{"compound": "Cu2Mn3O8", "space_group": "C2/m", "system": "compare: mixture", "method": "LDA against the same mixture", "formation energy with respect to competing phases (LDA) [meV atom⁻¹]": 38}
{"compound": "full-Heusler Fe2SiTi", "system": "compare: mixture", "method": "LDA against the same mixture", "formation energy with respect to competing phases (LDA) [meV atom⁻¹]": -216}
{"compound": "LaLiO2", "space_group": "P2_1/c", "system": "compare: mixture", "method": "LDA against the same mixture", "formation energy with respect to competing phases (LDA) [meV atom⁻¹]": -6}
{"compound": "Cd(OH)Cl·4H2O", "space_group": "P1", "system": "compare: mixture", "method": "LDA against the same mixture", "formation energy with respect to competing phases (LDA) [meV atom⁻¹]": 41}
{"compound": "CuPSiZr", "space_group": "P4/nmm", "system": "compare: mixture", "method": "LDA against the same mixture", "formation energy with respect to competing phases (LDA) [meV atom⁻¹]": -40}
{"compound": "ErLiRh2", "space_group": "Fm-3m", "system": "compare: mixture", "method": "LDA against the same mixture", "formation energy with respect to competing phases (LDA) [meV atom⁻¹]": 42}